At the SevenNet-0 (machine-learned potential) level, YRh2AlGe (space group P4/nmm) shows an enthalpy of formation of -1.0 eV atom⁻¹.